First-principles data

crystal; case; theory; remark; initial-state Ga 1s core-level binding energy shift relative to the Ga average in the defect-free film [eV]; initial-state contribution to the Ga 1s binding energy shift, referenced to the same atom with no defect present [eV]
amorphous In-Ga-Zn-O (In:Ga:Zn = 1:4:1); "Ga atom (bonded to 4 O and 1 H; to 4 O without the defect; 1.84 Å from the defect) at an O vacancy holding two H (charge 0; as two H on metals; the missing O was bonded to 1 In, 1 Ga and 2 Zn; nearest metals Zn at 1.9 Å, Zn at 2.0 Å, In at 2.2 Å, Ga at 2.3 Å and Ga at 3.6 Å)"; DFT-r2SCAN; "not checked against measurements; a learned potential made the glass; includes a lasting rearrangement of the glass; with the core hole its sign may differ"; 0.15; 0.07
amorphous Ga-Zn oxide (Ga:Zn = 5:1); "Ga atom (bonded to 4 O; 3.00 Å from the defect) at an O vacancy holding two H (charge 0; as two H on metals; the missing O was bonded to 2 Ga and 1 Zn; nearest metals Ga at 1.7 Å, Ga at 1.9 Å, Zn at 2.0 Å, Ga at 3.0 Å and Ga at 3.2 Å)"; DFT-r2SCAN; "not checked against measurements; a learned potential made the glass; with the core hole its sign may differ"; -0.12; -0.16
amorphous Ga2O3; "Ga atom (bonded to 4 O; 3.65 Å from the defect) at an O vacancy with one H 2.1 Å away (charge -1; as H on metal; the missing O was bonded to 3 Ga; the metals nearest to the vacant site are Ga at 1.4 Å, Ga at 1.6 Å, Ga at 2.2 Å, Ga at 3.2 Å and Ga at 3.6 Å)"; DFT-r2SCAN; "not checked against measurements; a learned potential made the glass; metals trap two of the electrons; without the cell's charged background, about 0.2 eV higher per unit of positive charge; with the core hole its sign may differ"; 0.08; -0.08
amorphous In-Ga-O with In:Ga = 1:2; "Ga atom (bonded to 5 O; 3.68 Å from the defect) at interstitial H (charge -1; as a hydroxyl; nearest metals Ga at 2.4 Å, Ga at 2.5 Å, Ga at 2.5 Å, In at 2.9 Å and Ga at 3.2 Å)"; DFT-r2SCAN; "not checked against measurements; a learned potential made the glass; metals trap two of the electrons, and in HSE06 such forms are almost never as stable as charge +1; without the cell's charged background, about 0.2 eV higher per unit of positive charge; with the core hole its sign may differ"; 0.06; 0.00
amorphous Ga-Zn oxide (Ga:Zn = 1:1); "Ga atom (bonded to 4 O; to 5 O without the defect; 2.29 Å from the defect) at an O vacancy holding one H (charge -1; as H on metal; the missing O was bonded to 2 Ga and 2 Zn; nearest metals Ga at 1.7 Å, Zn at 2.1 Å, Ga at 2.3 Å, Zn at 2.4 Å and Zn at 2.8 Å)"; DFT-r2SCAN; "not checked against measurements; a learned potential made the glass; it may ionize in a larger cell; metals trap two of the electrons; without the cell's charged background, about 0.2 eV higher per unit of positive charge; with the core hole its sign may differ"; -0.29; 0.05
amorphous Ga-Zn-O with Ga:Zn = 2:1; "Ga atom (bonded to 4 O; 3.16 Å from the defect) at interstitial H (charge -1; as a hydroxyl; nearest metals Ga at 2.4 Å, Ga at 2.6 Å, Ga at 2.8 Å, Ga at 2.9 Å and Ga at 3.1 Å)"; DFT-r2SCAN; "not checked against measurements; a learned potential made the glass; metals trap two of the electrons; without the cell's charged background, about 0.2 eV higher per unit of positive charge; with the core hole its sign may differ"; -0.22; -0.15
amorphous In-Ga-O with In:Ga = 1:1; "Ga atom (bonded to 4 O; 2.60 Å from the defect) at interstitial H (charge -1; as a hydroxyl; nearest metals Ga at 2.4 Å, Ga at 2.6 Å, Ga at 2.6 Å, In at 2.7 Å and In at 3.4 Å)"; DFT-r2SCAN; "not checked against measurements; a learned potential made the glass; metals trap two of the electrons, and in HSE06 such forms are almost never as stable as charge +1; without the cell's charged background, about 0.2 eV higher per unit of positive charge; with the core hole its sign may differ"; 0.11; 0.44